Task: estimate the r2SCAN+U result for KFeSiO4 (P63).
Answer: electron effective mass in the ab plane 18 mₑ